First-principles data

Crystal  Case  Functional  Remark  Result
a-SiO<sub>2</sub> with a surface OH coverage of 4.1 per nm²  reaction O-H* + Ir(acac)3 → O-Ir(acac)2* + Hacac (Ir(acac)3 = tris(acetylacetonato)iridium) at a full inhibitor layer of (dimethylamino)trimethylsilane (bound by SiMe3(NMe2) + H* → SiC3H9* + C2H7N; 2.8 per nm²), less one molecule per cell,, in-plane cell area 1.45 nm², pressure of the gas 10 Pa  transition-state theory on optB88-vdW//r²SCAN+rVV10  not checked against measurements; from a constrained structure, not a true saddle; one patch of a glass that a learned potential made; the slab has a lower form; the top may be a constrained point on the way into the layer; with estimated vibrations  activation energy for reaction out of the adsorbed state from the Arrhenius equation at 250 °C 1.99 eV; log10 k<sub>fwd</sub> (k<sub>fwd</sub> in s⁻¹, adsorbed reactant) at 250 °C -8.6; log10 of the backward rate constant (s⁻¹) at 250 °C 5.0; log10 of the reactive sticking probability at 250 °C -17.6
amorphous MoO3 with 4.1 OH per nm² (a model of molybdenum's native oxide), carrying the product of O-H* + MoO2Cl2 → O-MoO2Cl* + HCl  reaction MoO2Cl* + H2 → MoHO2* + HCl, 1.46 nm² cell, gas at 10 Pa  transition-state theory on r²SCAN+rVV10  not checked against measurements; an approximate top, which may be no true saddle; one patch of a glass that a learned potential made; the precursor's own reaction is doubtful; with estimated vibrations  activation energy for reaction out of the adsorbed state from the Arrhenius equation at 250 °C 1.21 eV; log10 A (s⁻¹), reaction from the adsorbed state, 250 °C 9.4; log10 k<sub>fwd</sub> (k<sub>fwd</sub> in s⁻¹, adsorbed reactant) at 250 °C -2.3; log10 of the backward rate constant (s⁻¹) at 250 °C 10.0; log10 of the reactive sticking probability at 250 °C -14.4
a-Al<sub>2</sub>O<sub>3</sub> with a surface OH coverage of 7.2 per nm²  reaction [C6H6N]* + MoOF4 → F* + [C6H6N]MoOF3 at a full inhibitor layer of aniline (bound by aniline + OH* → C6H6N* + H2O; 4.5 per nm²), in-plane cell area 1.11 nm², pressure of the gas 10 Pa  transition-state theory on HSE06-D3(BJ)//r²SCAN+rVV10  not checked against measurements; from a constrained structure, not a true saddle; one patch of a glass that a learned potential made; the slab has a lower form; the top may be a constrained point on the way into the layer; with estimated vibrations  activation energy for reaction out of the adsorbed state from the Arrhenius equation at 400 °C 0.87 eV; log10 k<sub>fwd</sub> (k<sub>fwd</sub> in s⁻¹, adsorbed reactant) at 400 °C 5.7; log10 of the reactive sticking probability at 400 °C -8.8
bare (110) face of tungsten  reaction Mo(C6H6)2 → C12H11Mo* + H* (by C-H scission) at a full inhibitor layer of bis(dimethylamino)dimethylsilane (bound by SiMe2(NMe2)2 → SiC4H12N* + C2H6N*; 1.3 per nm²), in-plane cell area 1.48 nm², pressure of the gas 10 Pa  transition-state theory on rev-vdW-DF2//r²SCAN+rVV10  not checked against measurements; the inhibitors move aside, over an unknown barrier; with estimated vibrations  activation energy for reaction out of the adsorbed state from the Arrhenius equation at 250 °C 0.81 eV; log10 k<sub>fwd</sub> (k<sub>fwd</sub> in s⁻¹, adsorbed reactant) at 250 °C 4.2; log10 of the backward rate constant (s⁻¹) at 250 °C 8.1
amorphous HfO2 with 6.7 OH per nm²  reaction O-H* + MoO2Cl2 → O-MoO2Cl* + HCl at a full inhibitor layer of aniline (bound by aniline + OH* → C6H6N* + H2O; 4.2 per nm²), 1.19 nm² cell, gas at 10 Pa  transition-state theory on optB88-vdW//r²SCAN+rVV10  not checked against measurements; an unconfirmed saddle; one patch of a glass that a learned potential made; with estimated vibrations  activation energy for reaction out of the adsorbed state from the Arrhenius equation at 400 °C 0.53 eV; log10 k<sub>fwd</sub> (k<sub>fwd</sub> in s⁻¹, adsorbed reactant) at 400 °C 6.7; log10 of the reactive sticking probability at 400 °C -6.5
a-TiO<sub>2</sub> with a surface OH coverage of 4.1 per nm²  reaction O-H* + MoCl5 → O-MoCl4* + HCl at a full inhibitor layer of acetylacetone (enol) (bound by Hacac + OH* → C5H7O2* + H2O; 2.0 per nm²), less one molecule per cell,, in-plane cell area 1.46 nm², pressure of the gas 10 Pa  transition-state theory on optB88-vdW//r²SCAN+rVV10  not checked against measurements; one patch of a glass that a learned potential made; with estimated vibrations  activation energy for reaction out of the adsorbed state from the Arrhenius equation at 400 °C 0.22 eV; log10 k<sub>fwd</sub> (k<sub>fwd</sub> in s⁻¹, adsorbed reactant) at 400 °C 11.6; log10 of the backward rate constant (s⁻¹) at 400 °C 11.8; log10 of the first-order rate constant for desorption of the gaseous product in s⁻¹ at 400 °C 13.0; log10 of the reactive sticking probability at 400 °C 0.0
amorphous Si<sub>3</sub>N<sub>4</sub> surface with 4.3 NH<sub>2</sub> nm⁻² and 4.3 NH nm⁻²  reaction N-H* + TiCl4 → N-TiCl3* + HCl at a full inhibitor layer of acetic acid (bound by AcOH + NH2* → C2H3O2* + NH3; 4.3 per nm²), less one molecule per cell,, in-plane cell area 1.16 nm², pressure of the gas 10 Pa  transition-state theory on ωB97M-V//r²SCAN+rVV10  not checked against measurements; its edge-sharing tetrahedra may be unusually reactive; one patch of a glass that a learned potential made; the slab has a lower form; with estimated vibrations  activation energy for reaction out of the adsorbed state from the Arrhenius equation at 250 °C 1.40 eV; log10 k<sub>fwd</sub> (k<sub>fwd</sub> in s⁻¹, adsorbed reactant) at 250 °C -0.4; log10 of the backward rate constant (s⁻¹) at 250 °C 8.8; log10 of the reactive sticking probability at 250 °C -2.8
bare (0001) face of ruthenium  reaction Hf(MeCp)2Me(OMe) → C14H19HfO* + H* (by C-H scission; Hf(MeCp)2Me(OMe) = methoxo(methyl)bis(methylcyclopentadienyl)hafnium) at a full inhibitor layer of butylphosphonic acid (bound by BuPO3H2 → PC4H10O3* + ½ H2; 5.7 per nm²), less one molecule per cell,, in-plane cell area 1.57 nm², pressure of the gas 10 Pa  transition-state theory on r²SCAN+rVV10  not checked against measurements; a higher saddle may lie on the way; an unconfirmed saddle; the reference layer relaxed to a lower form; with estimated vibrations  activation energy for reaction out of the adsorbed state from the Arrhenius equation at 250 °C 3.00 eV; log10 A (s⁻¹), reaction from the adsorbed state, 250 °C 10.5; log10 k<sub>fwd</sub> (k<sub>fwd</sub> in s⁻¹, adsorbed reactant) at 250 °C -18.4; log10 of the reactive sticking probability at 250 °C -31.1
Cu<sub>2</sub>O(100) surface bearing 5.6 bridging OH groups per nm², representing the native oxide of copper  reaction O-H* + Mo(MeCp)(CO)2(NO) → O-Mo(CO)2(NO)* + MeCpH (Mo(MeCp)(CO)2(NO) = dicarbonyl(methylcyclopentadienyl)(nitrosyl)molybdenum), in-plane cell area 1.43 nm², pressure of the gas 10 Pa  transition-state theory on r²SCAN+rVV10  this method missed its lab check on sticking probabilities  activation energy for reaction out of the adsorbed state from the Arrhenius equation at 250 °C 1.00 eV; log10 A (s⁻¹), reaction from the adsorbed state, 250 °C 12.3; log10 k<sub>fwd</sub> (k<sub>fwd</sub> in s⁻¹, adsorbed reactant) at 250 °C 2.7; log10 of the backward rate constant (s⁻¹) at 250 °C 10.1; log10 of the reactive sticking probability at 250 °C -7.7
bare TiN(100)  reaction Zr(NMe2)4 → C8H23N4Zr* + H* (by C-H scission, on the surface's metal atoms; Zr(NMe2)4 = tetrakis(dimethylamido)zirconium), 1.16 nm² cell, gas at 10 Pa  transition-state theory on r²SCAN+rVV10  this method missed its lab check on sticking probabilities; crowded by its periodic images  activation energy for reaction out of the adsorbed state from the Arrhenius equation at 250 °C 0.75 eV; log10 A (s⁻¹), reaction from the adsorbed state, 250 °C 12.3; log10 k<sub>fwd</sub> (k<sub>fwd</sub> in s⁻¹, adsorbed reactant) at 250 °C 5.1; log10 of the backward rate constant (s⁻¹) at 250 °C 5.0; log10 of the reactive sticking probability at 250 °C 0.0
bare (0001) face of cobalt  reaction AlMe2(OiPr) → C5H12AlO* + H* (by C-H scission; AlMe2(OiPr) = isopropoxodimethylaluminium), in-plane cell area 0.84 nm², pressure of the gas 10 Pa  transition-state theory on r²SCAN+rVV10  this method missed its lab check on sticking probabilities; with estimated vibrations  activation energy for reaction out of the adsorbed state from the Arrhenius equation at 250 °C 0.24 eV; log10 A (s⁻¹), reaction from the adsorbed state, 250 °C 12.1; log10 k<sub>fwd</sub> (k<sub>fwd</sub> in s⁻¹, adsorbed reactant) at 250 °C 9.8; log10 of the backward rate constant (s⁻¹) at 250 °C 2.7; log10 of the reactive sticking probability at 250 °C 0.0
2×1 reconstruction of Si(100) with one OH and one H coadsorbed on each dimer and OH at the same end of every dimer in a row  reaction OH* + aniline → NHPh* + H2O, in-plane cell area 1.18 nm², pressure of the gas 10 Pa  transition-state theory on HSE06-D3(BJ)//r²SCAN+rVV10  r2SCAN+rVV10 missed its lab check on sticking probabilities; with estimated vibrations  activation energy for reaction out of the adsorbed state from the Arrhenius equation at 250 °C 1.56 eV; log10 k<sub>fwd</sub> (k<sub>fwd</sub> in s⁻¹, adsorbed reactant) at 250 °C -3.0; log10 of the backward rate constant (s⁻¹) at 250 °C 1.3; log10 of the reactive sticking probability at 250 °C -13.7
model native oxide of W: a-WO<sub>3</sub>, 4.1 OH nm⁻²  reaction O-H* + MoCl5 → O-MoCl4* + HCl at a full inhibitor layer of bis(dimethylamino)dimethylsilane (bound by SiMe2(NMe2)2 + 2 H* → SiC4H13N* + C2H7N; 2.0 per nm²), less one molecule per cell,, in-plane cell area 1.46 nm², pressure of the gas 10 Pa  transition-state theory on rev-vdW-DF2//r²SCAN+rVV10  not checked against measurements; a structure isn't fully relaxed; from a constrained structure, not a true saddle; one patch of a glass that a learned potential made; with estimated vibrations  activation energy for reaction out of the adsorbed state from the Arrhenius equation at 400 °C 0.39 eV; log10 k<sub>fwd</sub> (k<sub>fwd</sub> in s⁻¹, adsorbed reactant) at 400 °C 10.3; log10 of the reactive sticking probability at 400 °C 0.0
bare (111) face of copper  reaction RuCp2 → C10H9Ru* + H* (by C-H scission; RuCp2 = bis(cyclopentadienyl)ruthenium) at a full inhibitor layer of pyridine (bound by pyridine → C5H4N* + ½ H2; 4.7 per nm²), in-plane cell area 1.48 nm², pressure of the gas 10 Pa  transition-state theory on optB88-vdW//r²SCAN+rVV10  not checked against measurements; from a constrained structure, not a true saddle; the inhibitors move aside, over an unknown barrier; with estimated vibrations  activation energy for reaction out of the adsorbed state from the Arrhenius equation at 250 °C 4.57 eV; log10 k<sub>fwd</sub> (k<sub>fwd</sub> in s⁻¹, adsorbed reactant) at 250 °C -31.3; log10 of the reactive sticking probability at 250 °C -41.8
a-Ta<sub>2</sub>O<sub>5</sub> with a surface OH coverage of 4.7 per nm²  reaction C4H10O3P* + H2 → BuPO3H2 + H* at a full inhibitor layer of butylphosphonic acid (bound by BuPO3H2 + OH* → PC4H10O3* + H2O; 4.7 per nm²), in-plane cell area 1.27 nm², pressure of the gas 10 Pa  transition-state theory on rev-vdW-DF2//r²SCAN+rVV10  r2SCAN+rVV10 missed its lab check on layers' densities and losses; one patch of a glass that a learned potential made; the reference surface relaxed to a lower form; the slab has a lower form  activation energy for reaction out of the adsorbed state from the Arrhenius equation at 250 °C 0.81 eV; log10 k<sub>fwd</sub> (k<sub>fwd</sub> in s⁻¹, adsorbed reactant) at 250 °C 3.5; Arrhenius activation energy for product desorption into the gas phase at 250 °C 1.77 eV; log10 of the first-order rate constant for desorption of the gaseous product in s⁻¹ at 250 °C 4.4; log10 of the reactive sticking probability at 250 °C -18.2
bare (110) face of molybdenum  reaction RuCp2 → C10H9Ru* + H* (by C-H scission; RuCp2 = bis(cyclopentadienyl)ruthenium), in-plane cell area 1.12 nm², pressure of the gas 10 Pa  transition-state theory on rev-vdW-DF2//r²SCAN+rVV10  this method missed its lab check on sticking probabilities; crowded by its periodic images; the adsorbed molecule has a nearly broken bond  activation energy for reaction out of the adsorbed state from the Arrhenius equation at 250 °C 0.53 eV; log10 k<sub>fwd</sub> (k<sub>fwd</sub> in s⁻¹, adsorbed reactant) at 250 °C 7.3
bare (010) surface plane of NiSi (Pnma indexing, shortest cell edge along b)  reaction Ru(tmm)(CO)3 → Ru(tmm)(CO)2* + CO* (with further changes of bonds; Ru(tmm)(CO)3 = tricarbonyl(trimethylenemethane)ruthenium), in-plane cell area 1.13 nm², pressure of the gas 10 Pa  transition-state theory on rev-vdW-DF2//r²SCAN+rVV10  this method missed its lab check on sticking probabilities; a lower, reacted state exists; the adsorbed molecule has a nearly broken bond; the slab has a lower form  activation energy for reaction out of the adsorbed state from the Arrhenius equation at 250 °C 0.39 eV; log10 k<sub>fwd</sub> (k<sub>fwd</sub> in s⁻¹, adsorbed reactant) at 250 °C 9.1; log10 of the one-way (forward) rate per site in s⁻¹ at 250 °C, with no reverse reaction 4.2